Q: What does PBE+D3(BJ) give for the (110) surface of GaAlN2 (P4/mmm) (8.3 Å film) (remark: doubtful: it includes the strain energy of another functional's geometry)?
A: The specific surface energy is 1.7 J m⁻².

Q: What does PET-OMat-S (machine-learned potential) give for the (0001) surface of hexagonal gadolinium oxide (6.0-Å-thick slab)?
A: The specific surface energy is 0.7 J m⁻².